Simulation summary

gas-phase reaction AsMe2(SH) → AsMe2 + SH
functional: PBE0-D3(BJ)
As-L bond length in the reactant (L = leaving ligand, bound through S): 2.252 Å
sum of Wiberg-Mayer bond orders to the leaving ligand: 0.96
relaxed force constant of the cleaved bond, before cleavage: 197 N/m
q_Bader(leaving ligand) in the reactant: -0.36 e
vertical bond dissociation energy, electronic energy only: 283 kJ/mol